Computed values

NiW2S4F2 (#164) | r2SCAN | bulk modulus: 43 GPa
La8GeSb5 (I-4) | r2SCAN+rVV10, for the best-conducting or the mean polarisation (remark: above a zero of ε1 at 0.83 eV that is too damped to count) | lowest plasmon excitation energy (polarization-averaged or polarized along the best-conducting direction): 13.43 eV
Li4Pd2GeTe (P-4m2), (001) surface | r2SCAN+rVV10 | vacuum work function: 3.9 eV
HgGa2Si6Se2 (#164) | r2SCAN+rVV10 | ρ: 4.39 g/cm3 | formation energy with respect to competing phases: 20 meV/atom | cohesion energy: 3.96 eV/atom
AlSb (#113) | r2SCAN+rVV10 | bulk modulus: 51 GPa; vs experimental value: AlSb (F-43m): bulk modulus 58.17 GPa
Ba4ZnGaN4 (Cmmm) | r2SCAN+rVV10 | ρ: 5.56 g/cm3 | formation energy with respect to competing phases: 59 meV/atom | cohesion energy: 3.92 eV/atom | density of states at the Fermi energy: 0.29 per eV per atom
InBi2 (#164) | r2SCAN+rVV10 | magnetization M: 0.0 μB/atom
VMo (#227), spin-orbit: if heavy | r2SCAN with the coupling to phonons | Sommerfeld coefficient γ (r2SCAN, SOC-corrected where applicable): 5.22 mJ/(mol K²)
TaBS (R3m) | r2SCAN+D4 | formation energy: -0.2 eV/atom
SiO2 (#190) | r2SCAN | formation energy: -3.0 eV/atom; vs experimental value: SiO2 (phase not stated): formation enthalpy -910 kJ/mol (298 K)
Ba2Ta15O32 (#148) | r2SCAN | rigidity modulus: 79 GPa | Young's modulus E: 201 GPa
Zn2In (#194) | r2SCAN | ρ: 7.21 g/cm3 | formation energy with respect to competing phases: 78 meV/atom | cohesion energy: 1.70 eV/atom | density of states at the Fermi energy: 0.28 per eV per atom